According to DFT-r2SCAN, Mg3AgZn8 (space group R3m, no. 160) has an unscreened Drude ħω_p of 5.94 eV, a lowest volume plasmon energy Ep of 11.82 eV, a Q_LSP (−ε′/ε″) at 633 nm of 0.53, a solar absorptance of an opaque sample of 25 %, a visible light transmission (VLT) through a 10 nm film of 10 % and a hyperbolic spectral bandwidth Δ(ħω) of 0.00 eV.
According to DFT-r2SCAN, LaMg2Cu2 (space group I4/mmm, no. 139) has an ε2^inter(0.5 eV) of 92, an ε2^inter(0.75 eV) of 44, an ε2^inter(1 eV) of 26, an ε2^inter(1.25 eV) of 20, an ε2^inter(1.5 eV) of 14 and an ε2^inter(2 eV) of 13.
At the DFT-r2SCAN level, PtAuAl2 (space group P4mm) shows an ε2^inter(0.5 eV) of 4.1, an ε2^inter(0.75 eV) of 9.4, an ε2^inter(1 eV) of 13, an ε2^inter(1.25 eV) of 14, an ε2^inter(1.5 eV) of 15 and an ε2^inter(2 eV) of 22.
At the r2SCAN+rVV10 level, AcTeCl (space group P4/nmm, no. 129) shows a centre of gravity of the occupied Te 5p states with respect to the top of the valence band of -1.44 eV, a number of 3p electrons per chlorine atom in filled states of 5.3 and a centre of gravity of the occupied Cl 3p states with respect to the top of the valence band of -4.28 eV.
According to DFT-r2SCAN, Ba2AgAu4Ga3 (space group P-4m2, no. 115) has a DOS at EF with SOC of 0.47 per eV per atom.
According to DFT-r2SCAN, TiCoPtZn (space group F-43m, no. 216) (remark: metallic, and in good metals electrons carry most of the heat) has a Wiedemann–Franz estimate of the electron thermal conductivity in PBEsol at 300 K of 19 W/mK, a B/G ratio of 2.49, a longitudinal sound velocity of 5.05 km/s, a transverse elastic wave velocity vt of 2.58 km/s, a vm of 2.89 km/s, a TD of 359 K and a minimum lattice thermal conductivity of 0.99 W/mK.
At the DFT-r2SCAN level, Ti3PO2 (space group P-3m1) shows an intensity reflection coefficient at 450 nm of 56 %, an intensity reflection coefficient at 550 nm of 65 %, an intensity reflection coefficient at 633 nm of 69 % and an intensity reflection coefficient at 650 nm of 69 %.
According to DFT-r2SCAN, La3Pt3Al8 (space group C2/m, no. 12) has an electronic density of states at the Fermi level N(EF) of 0.45 per eV per atom.